DFT results

| crystal | space group | functional | result |
|---|---|---|---|
| PtIr5S8 | F-43m | DFT (r2SCAN) | nearest neighbours (Ir–S) 2.28 Å; nearest neighbours (Pt–S) 2.32 Å |
| Co3Ge | Fm-3m | DFT (r2SCAN) | nearest neighbours (Co–Co) 2.45 Å; nearest neighbours (Co–Ge) 2.45 Å |
| Sn3Te2I2 | C2/m | r²SCAN+rVV10 | nearest neighbours (Sn–Te) 2.99 Å; nearest neighbours (Sn–I) 3.14 Å |
| LiBaMnS3 | P21/m | DFT (r2SCAN) | nearest neighbours (Mn–S) 2.33 Å; nearest neighbours (Li–S) 2.34 Å; nearest neighbours (Ba–S) 3.16 Å |
| PrCo12B6 | R-3m | DFT (r2SCAN) | nearest neighbours (Co–B) 2.02 Å; nearest neighbours (Pr–B) 3.04 Å |
| HfNiCu | Cmcm | DFT (r2SCAN) | nearest neighbours (Cu–Cu) 2.48 Å; nearest neighbours (Ni–Cu) 2.50 Å; nearest neighbours (Hf–Ni) 2.63 Å |
| C18H26 | P-1 | r²SCAN+rVV10 | nearest neighbours (C–H) 1.08 Å; nearest neighbours (C–C) 1.35 Å |
| Cs4RbCa3Br12 | Im-3m | r²SCAN+rVV10 | nearest neighbours (Ca–Br) 2.73 Å; nearest neighbours (Rb–Br) 3.08 Å; nearest neighbours (Cs–Br) 4.11 Å |
| RbZnCl3 | Cmc21 | r²SCAN+rVV10 | nearest neighbours (Zn–Cl) 2.22 Å; nearest neighbours (Rb–Cl) 3.38 Å |
| Ba3Sr3In2Ga | P-62m | DFT (r2SCAN) | nearest neighbours (Ba–Ga) 3.39 Å; nearest neighbours (Ba–In) 3.62 Å; nearest neighbours (Sr–In) 3.76 Å |
| LaMgCu2Zn2 | P-3m1 | DFT (r2SCAN) | nearest neighbours (Cu–Zn) 2.48 Å; nearest neighbours (Mg–Cu) 2.81 Å; nearest neighbours (La–Zn) 3.29 Å |
| Ti2MnPtC | P4/mmm | DFT (r2SCAN) | nearest neighbours (Mn–C) 1.94 Å; nearest neighbours (Ti–C) 2.08 Å; nearest neighbours (Ti–Pt) 2.85 Å |
| Nb2CoGa3 | P63/mmc | DFT (r2SCAN) | nearest neighbours (Co–Ga) 2.46 Å; nearest neighbours (Nb–Nb) 2.88 Å |
| CaIrGe2 | Cmcm | DFT (r2SCAN) | nearest neighbours (Ir–Ge) 2.40 Å; nearest neighbours (Ca–Ge) 3.20 Å |
| La2W2N5 | P4/mmm | DFT (r2SCAN) | nearest neighbours (W–N) 1.92 Å; nearest neighbours (La–N) 2.66 Å |
| BaAg3Ge | I4mm | DFT (r2SCAN) | nearest neighbours (Ag–Ge) 2.61 Å; nearest neighbours (Ba–Ag) 3.45 Å |